Calculated properties

one-shot HSE06 on r2SCAN+rVV10 orbitals and geometries predicts that a freestanding (001)-oriented antipolar Pbca HfO2 thin film with a thickness of 6 cation layers (Miller indices referred to a 10.0 × 5.2 × 5.0 Å cell, 2 HF adsorbed per 52 Å² surface cell on each side) (remark: not checked against measurements; the bare film is only metastable) has an adsorption energy per HF relative to the bare film (negative if favorable) of -2.384 eV. r2SCAN+rVV10 gives a freestanding (100)-oriented Hf0.5Zr0.5O2 thin film 6 cation layers thick, cut from the ferroelectric orthorhombic Pca2_1 phase (spontaneous polarization along c, Hf and Zr on alternating atomic planes, 2:1 F-for-O exchange, 2 O replaced per 26 Å² of each surface) (remark: not checked against measurements; the bare film is only metastable) an energy of the exchange reaction between the bare film and HF, evolving H2O, per O replaced by 2 F (negative if exothermic) of -2.358 eV and a ΔIP vs. bare film (bulk VBM reference, mean of both surfaces) of 1.53 eV.